Task: estimate the r2SCAN with half a core hole result for an O atom (neighbours Ga at 1.85 Å (which has 4 O), Ga at 1.89 Å (4 O), Zn at 1.91 Å (3 O)) in low-density a-InGaZnO₄ (ρ = 4.75 g/cm³) (no defects, quench #2, broadening = 1 eV, energy calibrated to expt. ZnO peak) (remark: such values missed their lab check; a learned potential made the glass).
Answer: O K-edge absorption onset at a cross section of 0.25 Mb 533.12 eV, center of gravity of the O K-edge absorption from 528 to 548 eV 538.85 eV, 1st peak energy in O K-XANES (of 2 peaks) 535.2 eV and absorption peak position E_peak at the O K edge (peak 2 of 2) 537.6 eV